Simulation summary

PBE+D3(BJ) predicts that a freestanding sheet of CdI2 (parallel-stacked bilayer with I directly above non-interfacial I) has a computed Eg^dir of 2.530 eV.
HSE06@PBE predicts that a freestanding sheet of MoTe2 (2L, θ = 180°, Te atop Te) (remark: doubtful: the step to a band edge, which was taken from another method's bands, may not hold here) has a computed Eg^dir of 1.652 eV.
optB88-vdW predicts that a freestanding sheet of GaS (bilayer, parallel stacking, S over Ga) has a computed Eg^dir of 1.874 eV.
LDA (VWN) gives a sheet of SnS2 (two layers, turned 180°, S over S) a computed Eg^dir of 1.540 eV.
LDA gives a sheet of PtSSe (two layers, turned 180°, Se over S) a computed Eg^dir of 0.977 eV.
HSEsol predicts that a freestanding sheet of PbI2 has a computed Eg^dir of 3.566 eV.
PBE+D3(BJ) predicts that a freestanding sheet of GaInSe2 (bilayer, parallel stacking, Se over In) has a computed Eg^dir of 1.103 eV.
HSE predicts that a freestanding sheet of WSTe (bilayer, parallel stacking, S over Te) has a computed Eg^dir of 1.017 eV.
HSEsol predicts that a sheet of InGaSeTe has a computed Eg^dir of 2.471 eV.
HSEsol predicts that a sheet of ZrSeTe (two layers, parallel, Te over Se) has a computed Eg^dir of 0.952 eV.
r2SCAN+rVV10 predicts that a freestanding sheet of BiSnSbTe4 (2L, θ = 180°, Te atop Te) has a computed Eg^dir of 0.877 eV.
HSE predicts that a freestanding sheet of GaSe (2L, θ = 180°, Se atop Se) has a computed Eg^dir of 2.600 eV.